Computed values

K10N3Cl in P-6m2; DFT-PBEsol; DOS near E_F (about ±0.4 eV): 0.500 states/eV per atom
Sn2CGe in P3m1; DFT (r2SCAN); DOS near E_F (about ±0.2 eV): 0.161 states/eV per atom; mean carrier speed at the Fermi energy: 4.008 10⁵ m/s